DFT results

| Compound | Symmetry | Method | Result |
|---|---|---|---|
| Ti5V | P-62m, no. 189 | r2SCAN | volume 17 Å³ per atom |
| TiRu3 | P63/mmc | PBEsol | lowest optical phonon at the zone centre (negative if imaginary) 103.7 cm⁻¹; resistivity from phonons at 300 K (in the basal plane) 49.02 μΩ cm; resistivity from phonons at 300 K (along c) 27.18 μΩ cm; electron-phonon coupling constant λ 0.962; electrons' mean free path at 300 K 2.138 nm |